Calculated properties

compound, functional, areal energy density of the interface [J m-2]
Pd5B2 on H-terminated diamond(001), r²SCAN, 1.57
MoN on AlN(000-1), r²SCAN, 0.21